DFT results

| Formula | Space group | Theory | Result |
|---|---|---|---|
| Pt3Sn2Te2 | P-3m1 | r2SCAN+rVV10, for the best-conducting or the mean polarisation | lowest plasmon energy ħω_p (highest-conductivity or averaged polarization) 17.13 eV |
| Zn2(NH2)F3 | Pnma | r2SCAN, of the electrons alone, at long wavelengths | birefringence 0.100; refractive index 1.548 |
| CaMg3B4 | P-6m2 | PBEsol | formation enthalpy -0.12 eV atom⁻¹ |
| ScPtP | P63mc | r2SCAN+rVV10 | formation enthalpy -1.32 eV atom⁻¹ |
| Nb3Te4 | P63/m | PBEsol, quasi-harmonic to first order | average linear thermal expansion coefficient from 300 to 1000 K calculated with PBEsol 9.0 ×10⁻⁶ K⁻¹; mean linear thermal expansivity at 300 K calculated with the PBEsol functional 8.7 ×10⁻⁶ K⁻¹; mode-averaged Grüneisen parameter at 300 K calculated with the PBEsol functional 1.10; PBEsol temperature derivative of pressure at constant volume at 300 K 1.74 MPa/K |
| NaTiO(PO4) | Cc | an independent-particle absorption spectrum (r2SCAN+rVV10, shifted to HSE06's gap) | independent-particle electronic dielectric constant 3.58; long-wavelength birefringence in the independent-particle approximation 0.246; zero-frequency IPA refractive index n(0) 1.89; Abbe number (ν_d) 25.6; spread of the absorption onset energy E_onset between polarisations 0.06 eV; calculated absorption onset offset E_onset − E_g 0.03 eV |
| Ni2FeSbO6 | R-3 | r2SCAN+U | net magnetization 0.00 Bohr magnetons per atom |
| WOSCl | C2 | r²SCAN | mass per unit volume 5.46 g/cc; E_hull (compound itself excluded from the hull) 21 meV atom⁻¹; atomisation energy per atom 5.20 eV atom⁻¹ |